Simulation summary

formula & symmetry & case & functional & isomer shift against InSb (Sb) [mm/s] & quadrupole coupling (Sb) [mm/s] & field gradient Vzz (Sb) [×10²¹ V/m²] & field gradient's asymmetry (Sb) \\
\hline
Rb4Au2SbP & Amm2 & 121Sb nuclear gamma resonance (NGR) spectrum & r2SCAN+rVV10 & 1.23 & 6.05 & -13.8 & 0.34 \\
La6SbTe3S2 & C2/m & 121Sb nuclear gamma resonance (NGR) spectrum & r2SCAN+rVV10 & 1.14 & -0.38 & 0.86 & 0.64 \\